r²SCAN predicts that orthorhombic Pr3Zn11 (space group No. 71) has a critical temperature Tc (Coulomb pseudopotential μ* = 0.10, 4f moments excluded) of 2.0 K and a critical temperature Tc (Coulomb pseudopotential μ* = 0.16, 4f moments excluded) of 0.81 K.
r²SCAN gives orthorhombic Cu2SiSe3 (space group No. 36) a square root of the a-axis mean-square displacement of Se at 298 K of 0.096 angstrom, a root mean square displacement (RMSD) of Se along the crystallographic b axis at 298 K of 0.096 angstrom and a u_rms,∥c(Se, 298 K) of 0.095 angstrom.
HSE06+SOC predicts that holes in pyrite-type ZnSe2 (space group Pa-3) has a thermopower S with 1e+18 carriers/cm³ at 600 K of 630 μV K⁻¹, a thermopower S with 1e+19 carriers/cm³ at 600 K of 432 μV K⁻¹, a thermopower S with 1e+20 carriers/cm³ at 600 K of 238 μV K⁻¹ and a thermopower S with 1e+21 carriers/cm³ at 600 K of 78 μV K⁻¹.
HSE06+SOC gives conduction-band electrons in rhombohedral Ba6SnNb4O18 (space group No. 166) a maximum power factor divided by relaxation time at room temperature of 22 ×10¹⁰ W/(m K² s), a maximum power factor divided by relaxation time at 600 K of 39 ×10¹⁰ W/(m K² s) and a maximum power factor divided by relaxation time at 900 K of 47 ×10¹⁰ W/(m K² s).
r2SCAN+SOC gives electrons in Hf3Ni4Sb4 (space group I-42m) (remark: The undoped crystal's own electrons and holes change the coefficient by 10 μV/K or more up to 10¹⁸ per cm³ at 600 K and up to 10¹⁹ at 900 K, and the second set's often at heavier doping and lower temperature too. Those values hang on the gap, and on giving electrons and holes the same relaxation time. HSE06 gives these bands a gap of 0.84 eV) a thermopower S with 1e+18 carriers/cm³ at room temperature of -574 μV K⁻¹, a thermopower S with 1e+19 carriers/cm³ at room temperature of -377 μV K⁻¹, a thermopower S with 1e+20 carriers/cm³ at room temperature of -189 μV K⁻¹ and a thermopower S with 1e+21 carriers/cm³ at room temperature of -55 μV K⁻¹.
r2SCAN+U gives tetragonal CuCoFeF6 (space group No. 102) (temperature: 300 K) a frequency at 50% cumulative lattice thermal conductivity of 77 cm⁻¹ and a frequency at 90% cumulative lattice thermal conductivity of 200 cm⁻¹.
r²SCAN predicts that La3BS6 (space group Cmc21) has an average self-force constant of La of 122 N/m, an average self-force constant of B of 181 N/m and an average self-force constant of S of 116 N/m.
r2SCAN+rVV10 predicts that monoclinic EuAl2Cl8 (space group No. 13) has a maximum phonon frequency of 544 cm⁻¹, a frequency of the highest longitudinal optical (LO) mode at the Γ point of 544 cm⁻¹, a ⟨ωph⟩ of 199 cm⁻¹, a Debye temperature from the mean lattice vibrational frequency of 382 K, a largest gap in the phonon spectrum of 130 cm⁻¹ and a zero-point energy of 37.1 meV atom⁻¹.
r²SCAN predicts that cobaltite (CoAsS) has a static dielectric constant κ of 23.
PBEsol+SOC predicts that tetragonal Nb3Au2 (space group No. 139) has an ωp of 4.3 eV, a r.m.s. band velocity at the Fermi level of 0.42 ×10⁶ m/s, an ω_log of 15 meV, a root-mean-square phonon energy ħω_2 weighted by electron–phonon coupling of 19 meV, a λ⟨(ħω)²⟩ of 170 meV² and a phonon energy at which the cumulative electron-phonon coupling λ(ω) reaches half its total of 19 meV.
HSE predicts that monoclinic Ga2Se2S (space group No. 9) has an optical dielectric constant of 6.14, a refractive index (RI) of 2.48, an optical birefringence of 0.077, a below-gap reflectance of 0.180 and an electronic contribution to the polarizability of 18.1 Å³ per formula unit.
r²SCAN predicts that tetragonal AgCu2PSe4 (space group No. 121) (temperature: 300 K) has a force from third-order IFCs as % of that from second-order IFCs at classical thermal displacements of 24, a percent of heat-carrying phonon scattering due to four-phonon processes of 29 and a coherence contribution to lattice thermal conductivity in percent of 24.